Simulation summary

| Formula | Symmetry | Functional | Result |
|---|---|---|---|
| tetragonal Ir₄MgSc₅ | No. 123 | r²SCAN | bare plasma frequency ωpl 3.24 eV; rms band velocity at the Fermi level 4.40 ×10⁵ m/s; bulk resistivity × electron mean free path 22.7 ×10⁻¹⁶ Ω m²; smallest intraband plasma frequency 3.18 eV; maximum Drude plasma frequency 3.36 eV; resistivity × MFP along the best axis 22.7 ×10⁻¹⁶ Ω m² |
| Rb3Pa2PuTe6 | C2/m | r2SCAN+rVV10 | μ0M 0.23 T; DOS spin polarization at EF 100 % |